Formula & Case & Method & Remark & Hf 4f7/2 core ionization energy (relative to the vacuum level of the surface with no adsorbate, calibrated using one experimental peak) [eV] \\
\hline
hydroxylated m-HfO2(-111) surface with terminal OH, bridging OH and H2O coverages of 2.3, 2.3 and 2.3 nm⁻² & surface Hf atom (bonded to 6 O, and to N of the adsorbate; 1.9 Å below the adsorbate-free surface's top heavy atom) beside the adsorbed product of the step O-H* + SiH(NMe2)3 → O-SiH(NMe2)2* + HNMe2, surface coverage 0.76 nm⁻² & HSE06 ΔSCF on r²SCAN+rVV10 geometries & its lab check passed, but had no case like this; its calibration, in a metal, may not carry over; the product may have lower forms; less sure for a transition metal in a compound & 21.04 \\